Simulation summary

We ran r2SCAN+rVV10 on the reaction O-[C6H11]* + MoCl5 → O-MoCl4* + [C6H11]Cl at a full inhibitor layer of 3-hexyne (bound by hexyne + H* → C6H11*; 2.7 per nm²) on amorphous MoO3 with 4.1 OH/nm² (model of the native oxide on Mo) (supercell area of 1.46 nm²) (remark: not checked against measurements; a structure isn't fully relaxed; from a constrained structure, not a true saddle; one patch of a glass that a learned potential made) and found that its transition-state energy (relative to the separated reactants) is 1.83 eV and its activation barrier (from the adsorbed state) is 2.69 eV.